Calculations on the Al0.4375In0.5625P–Cd0.5Zn0.5S heterointerface on a (110) Ge substrate with HSE06+SOC (remark: this method failed a lab check: barrier for electrons) yield an electron barrier from the first layer into the second of -0.532 eV.
Calculations on the InP–AlSb0.5P0.5 heterointerface on a (001) InP substrate with HSE06+SOC (remark: the electron barrier from the first layer into the second and hole barrier from the first layer into the second missed their lab checks) yield an electron barrier from the first layer into the second of 0.420 eV.